DFT results

[PBEsol] tetragonal Ta2CuAl (space group #139): ΔE_f = -0.09 eV/atom
[LAK] orthorhombic NiTe2 (space group #58): density of states within about 0.2 eV of the Fermi energy = 0.569 states/eV per atom
[r²SCAN] CsZnAs (space group C2/m), at 4 GPa: calculated energy band gap = 1.35 eV
[BEEF-vdW] Zn2OS (space group I-42d), -3.6% biaxial strain in the (100) plane: strain energy E_s = 13.62 meV atom⁻¹, mean in-plane stress (negative in compression) = -3.857 GPa